Simulation summary

Compound & Space group & System & Theory & Remark & Result \\
\hline
Ta$_{5}$Nb$_{3}$C$_{2}$N$_{2}$ & P3m1, No. 156 & neutral carbon-site vacancy (site 2 of 2), 48-atom simulation cell, with respect to the elemental phases & r²SCAN & - & E$_{form}$ 3.1 eV \\
lautite (CuAsS) & Pnma & (110) surface, 5.3 Å film & HSE & doubtful: it includes the strain energy of another functional's geometry & surface formation energy 0.5 J/m^2 \\
Zr$_{2}$TiNbN$_{4}$ & P4mm, No. 99 & carbon substitutional on nitrogen (next to 4 Nb, 1 Ti and 1 Zr), substituted fraction x = 1/16 & GGA-PBEsol & doubtful & substitution energy 1.1 eV \\
3R delafossite YCuO$_{2}$ & - & manganese substitutional on copper, substituted fraction x = 1/7 & DFT-LDA & - & M$_{tot}$ per cell 4.002 μ_B; highest spin magnetic moment among all atomic sites 3.741 μ_B \\
Pt$_{9}$Sn$_{2}$Sb & P4/mmm, No. 123 & - & HSE & - & electronic density of states near the Fermi level (within about 0.4 eV) 0.274 states/eV per atom \\
MgPtPdGe & F$\bar{4}$3m, No. 216 & - & r²SCAN & - & ΔH$_{f}$ -0.6 eV/atom \\
K$_{3}$WS$_{4}$ & I$\bar{4}$3m, No. 217 & - & r²SCAN & - & electronic density of states near the Fermi level (within about 0.2 eV) 0.690 states/eV per atom \\
VCr & Cmmm, No. 65 & (010) facet, 4.1 Å thick layer & GGA-PBEsol & - & electronic density of states near the Fermi level (within about 0.2 eV) 1.591 states/eV per atom \\
Ti$_{8}$Ge$_{4}$AlSnPb$_{2}$ & C2/m, No. 12 & - & MACE-MPA-0 (machine-learned potential) & - & Debye temperature Θ$_{D}$ from the average sound velocity 221.7 K \\
RuRhZnSn & F$\bar{4}$3m, No. 216 & - & GGA-PBEsol & without LO-TO splitting & top zone-centre optical mode 211 1/cm \\
K$_{2}$FeCuC$_{6}$N$_{6}$ & P$\bar{1}$, No. 2 & neutral nitrogen-site vacancy (site 3 of 3), supercell of 32 atoms & DD-RSH-CAM & doubtful & computed widest band gap in the vicinity of the Fermi level 4.133 eV; computed E$_{gap}$ (HOMO-LUMO) 4.133 eV \\
Sc$_{4}$BiSe$_{3}$ & Pmmm, No. 47 & neutral bismuth-on-scandium antisite (site 3 of 3), supercell of 32 atoms & DFT-LDA & - & electronic density of states near the Fermi level (within about 0.4 eV) 0.589 states/eV per atom \\
FeGe$_{2}$ & P4$_{2}$/mnm, No. 136 & neutral iron-site vacancy, 24-atom simulation cell, Ge-rich chemical potentials & GGA-PBEsol & - & E$_{form}$ 2.0 eV \\
BiGaO3 & Pcca & As substituting for Ga, 25% As & r²SCAN & - & cell parameter a 5.429 Å; cell length b 5.124 Å; lattice parameter c 10.71 Å; ⟨d⟩ from the doped site to its 4 NNs 2.102 Å; volume change per atom 5.979 % \\
NiTeO$_{4}$ & Imma, No. 74 & (110) facet, 4.3 Å thick layer & GGA-PBEsol & not the ground state & electron affinity 5.4 eV \\
Rh$_{4}$InSe$_{8}$ & F$\bar{4}$3m, No. 216 & (001) facet, 15.8 Å thick layer & DFT-LDA & - & electronic density of states near the Fermi level (within about 0.2 eV) 0.497 states/eV per atom \\
Cu$_{7}$Al$_{3}$ & C2/m, No. 12 & (100) facet, 6.4 Å thick layer & HISS & doubtful & electronic density of states near the Fermi level (within about 0.2 eV) 0.311 states/eV per atom \\
CaRh$_{2}$GeP & I4mm, No. 107 & (100) facet, 8.0 Å thick layer & MS0 & - & electron work function 4.0 eV \\
Fe$_{5}$Ni & C2/m, No. 12 & - & HSE03 & not the ground state & net magnetic moment μ 2.4 Bohr magnetons per atom \\
Pd$_{3}$NiSe$_{6}$ & R3, No. 146 & - & TM & - & electronic density of states near the Fermi level (within about 0.4 eV) 0.538 states/eV per atom \\
Pd$_{3}$PtZn$_{2}$ & P4/mmm, No. 123 & - & r²SCAN & - & cell parameter a 2.850 Å; lattice parameter c 10.54 Å; crystallographic density D$_{x}$ 12.51 g/cm^3; average nearest-neighbor distance ⟨d$_{NN}$⟩ 2.628 Å; mean separation ⟨d⟩ between zinc and its 12 closest neighbors 2.690 Å \\
Y$_{4}$Ir$_{7}$Ge$_{6}$ & Im$\bar{3}$m, No. 229 & neutral iridium interstitial, 34-atom simulation cell, with respect to the elemental phases & GGA-PBEsol & - & E$_{form}$ 4.1 eV \\
RuPdGa$_{2}$ & Fm$\bar{3}$m, No. 225 & neutral gallium-on-ruthenium antisite, supercell of 32 atoms & HSE & - & electronic density of states near the Fermi level (within about 0.4 eV) 0.330 states/eV per atom \\
HfZr$_{5}$P$_{2}$As$_{2}$ & Cm, No. 8 & - & PET-OMat-S (machine-learned potential) & - & ΔH$_{f}$ -1.0 eV/atom \\
BaBi$_{3}$ & Pm$\bar{3}$m, No. 221 & - & HISS & - & computed E$_{gap}$ 0.0 eV \\
Ca$_{2}$PdCuAl$_{4}$ & Amm2, No. 38 & - & r²SCAN & - & electronic density of states near the Fermi level (within about 0.4 eV) 0.367 states/eV per atom \\
Y$_{3}$AlN & Pm$\bar{3}$m, No. 221 & zinc substitutional on aluminum, substituted fraction x = 1/7 & GGA-PBEsol & - & electronic density of states near the Fermi level (within about 0.4 eV) 0.388 states/eV per atom \\
Hf$_{3}$ZrC$_{2}$Sn$_{2}$ & P3m1, No. 156 & neutral carbon-site vacancy (next to 6 Hf), supercell of 32 atoms & r2SCAN+SOC & - & electronic density of states near the Fermi level (within about 0.4 eV) 0.410 states/eV per atom \\
AsS$_{2}$ & P2$_{1}$, No. 4 & ruthenium substitutional on sulfur (site 8 of 8), substituted fraction x = 1/16 & GGA-PBEsol & - & M$_{tot}$ per cell 0.000 μ_B; highest spin magnetic moment among all atomic sites 0.000 μ_B \\
O1-NiO$_{2}$ & P$\bar{3}$m1, No. 164 & ruthenium substitutional on nickel, substituted fraction x = 1/9 & r2SCAN+D3(BJ) & - & substitution energy 0.1 eV \\
Mg$_{5}$LaAg$_{4}$ & P4/mmm, No. 123 & (110) facet, 9.3 Å thick layer & r²SCAN & - & electronic density of states near the Fermi level (within about 0.2 eV) 0.485 states/eV per atom \\
CrB-type YSi & Cmcm, No. 63 & lutetium substitutional on yttrium, substituted fraction x = 1/16 & r2SCAN+SOC & - & electronic density of states near the Fermi level (within about 0.4 eV) 0.485 states/eV per atom \\